Calculated properties

PBEsol run on rhombohedral Al4P3As [#160], (11-20)-oriented surface, slab thickness = 3.9 Å finished: electron affinity (EA) = 3.84 eV
HSE06@PBE run on 2H-WTe2 [P63/mmc], sheet, 3 layers finished: electron affinity (EA) = 3.38 eV